| Formula | Symmetry | System | Method | Remark | Result |
|---|---|---|---|---|---|
| Ta₄MoSSe₉ | R3m | - | N12 | - | near-Fermi-level density of states (DOS, window half-width ≈ 0.4 eV) 0.530 states/eV per atom |
| Ca₂Cu₆P₅ | I4/mmm | -0.8% (001) biaxial strain | r2SCAN | - | near-Fermi-level density of states (DOS, window half-width ≈ 0.4 eV) 0.190 states/eV per atom; E(ε) − E(0) 1.278 meV/atom; mean in-plane stress σ_∥ (positive = tensile) -1.457 GPa |
| Ga₂Al₄N₅As | P3m1 | - | optPBE-vdW | - | near-Fermi-level density of states (DOS, window half-width ≈ 0.4 eV) 0.168 states/eV per atom |
| Fe₂NiB | I4̄ | +4.5% uniaxial deformation along [100], cell otherwise fixed | r2SCAN | - | near-Fermi-level density of states (DOS, window half-width ≈ 0.4 eV) 0.650 states/eV per atom; spin polarization near E_F -52.43 %; maximum local spin moment 2.869 μ_B; E(ε) − E(0) 17.75 meV/atom; applied uniaxial stress (σ > 0 for tension) 12.08 GPa |
| Ru₆Cu₂IrCo₆ | Cm | +1.6% axial strain in the [001] direction | r2SCAN | not the ground state | near-Fermi-level density of states (DOS, window half-width ≈ 0.4 eV) 0.994 states/eV per atom; spin polarization near E_F -9.33 %; maximum local spin moment 2.063 μ_B; E(ε) − E(0) 3.425 meV/atom; applied uniaxial stress (σ > 0 for tension) 5.400 GPa |
| Pd₆CoSi₇ | P4/mmm | - | HSE06 | - | near-Fermi-level density of states (DOS, window half-width ≈ 0.4 eV) 0.290 states/eV per atom |
| TiSn₂NbSe₈ | P3m1 | -1% (0001) biaxial strain | vdW-DF-cx | - | near-Fermi-level density of states (DOS, window half-width ≈ 0.4 eV) 0.333 states/eV per atom |
| Y₉Al₃SO₂ | P3̄m1 | +0.75% axial strain in the [0001] direction | r2SCAN | - | near-Fermi-level density of states (DOS, window half-width ≈ 0.4 eV) 0.621 states/eV per atom; E(ε) − E(0) 0.444 meV/atom; applied uniaxial stress (σ > 0 for tension) 0.770 GPa |